DFT results

crystal	symmetry	system	theory	result
Nb-Pb compound Nb5Pb	Cmmm, No. 65	strained +2.4% in shear between [001] and [100]	r2SCAN meta-GGA	density of states within about 0.2 eV of the Fermi level 0.790 states/eV per atom; energy relative to the unstrained cell 2.468 meV/atom; shear stress 1.772 GPa
Hf4Ge3Sn	Cmm2, No. 35	-	r2SCAN meta-GGA	density of states within about 0.2 eV of the Fermi level 0.560 states/eV per atom
rock salt cadmium telluride	Fm-3m, No. 225	-	SCAN	density of states within about 0.2 eV of the Fermi level 0.438 states/eV per atom; mean Fermi velocity 5.353 10⁵ m/s
Zr4NiPtGe2Si2	Cm, No. 8	-	r2SCAN+rVV10	density of states within about 0.2 eV of the Fermi level 0.461 states/eV per atom